Calculated properties

Formula & Symmetry & Method & Remark & Energy of mixing from RhPt8 and RhPd8 in the I4/mmm structure [meV/atom] \\
\hline
RhPd$_2$Pt$_6$ & Immm, no. 71 & vdW-DF-C09 & doubtful: it includes the strain energy of another functional's geometry & -15.86 \\